First-principles data

According to DFT-HSE06, Ru_{Ir} (next to 1 Au and 6 La) in La6Ir2CoAu in R3, rhombohedral (1 out of 6) has a density of electronic states g(E) within roughly 0.4 eV on either side of the Fermi level of 0.626 states/eV per atom. According to r2SCAN+D3(BJ), O_{F} (site 1 of 2) in Li5HF4 in R-3m, rhombohedral (1 out of 16) has a net spin magnetic moment per cell of 1 μ_B and a highest spin moment of any atom of 0.401 μ_B.